First-principles data

BEEF-vdW run on BaPd2Sn2 (P-1) finished: volume = 26.4 Å³ per atom
DFT (r2SCAN) run on Sc4PAsBiSb (P2/m) finished: volume = 22.7 Å³ per atom
DFT-PBEsol run on SrAlZn2Ga (Imm2) finished: volume = 19.8 Å³ per atom
BEEF-vdW run on AuCu4In (F-43m) finished: volume = 15.1 Å³ per atom
DFT (r2SCAN) run on Na2Li2SrP2 (R-3m) finished: volume = 20.8 Å³ per atom
PET-OMat-S (machine-learned potential) run on CuHfN2 (I41/amd) finished: volume = 11.6 Å³ per atom
DFT (r2SCAN) run on Ba2SrGa3 (P-1) finished: volume = 37.7 Å³ per atom
DFT (r2SCAN) run on Heusler TiRu2Sn finished: volume = 15.3 Å³ per atom